DFT results

When B replacing As in ordered In0.25Al0.75As (P-43m, cubic) (an ordered alloy) is calculated with HSE (remark: not converged with the cell's size), the ZPL energy for electron capture by the -1 charge state is 1.44 eV, the lattice relaxation energy for electron capture by the -1 charge state is 0.25 eV, the mean phonon energy Eph for capture of an electron by the -1 charge state is 39 meV, the lower limit of the Huang-Rhys parameter for electron capture at q = -1 is 6.5, the classical activation energy for non-radiative electron capture by a centre of charge -1 is 1.41 eV and the emission peak energy for radiative electron capture in charge state -1 is 1.19 eV. When the reaction PH2C(CH3)3(g) → PHC(CH3)3* + H* (dissociative adsorption; PHC(CH3)3 goes to the In atom and H to the As atom) at two bonded surface atoms (bare In and bare As) on clean InAs(110) (1.57 nm² cell) is calculated with transition-state theory on rev-vdW-DF2//r²SCAN+rVV10 (remark: r2SCAN+rVV10 missed its lab check on barriers), the log10 of the rate constant in s⁻¹ from the adsorbed state at 400 °C is 2.9, the log10 of the rate constant in s⁻¹ from the adsorbed state at 550 °C is 4.7 and the log10 of the rate constant in s⁻¹ from the adsorbed state at 700 °C is 6.0. We ran TASK on r²SCAN geometries on In2O3 in the Ia-3 structure with 1.04% substitution of O by Br (4.8×10²⁰ cm⁻³) (periodic array of neutral dopants, at the undoped r2SCAN lattice, no spin-orbit coupling) (remark: the same calculation in HSE06 missed its lab check) and found that its theoretical change in the gap between the host-like VBM and CBM on doping is -0.020 eV. When Si at an interstitial site in IrO2 (iridium dioxide) (P42/mnm, tetragonal) is calculated with r²SCAN, the partial charge on silicon from Bader analysis is 3.26 e, the local magnetic moment on Si is 0 Bohr magnetons, the Ω_rel is 15.3 Å^3 and the closest Si-O contact is 1.67 Å.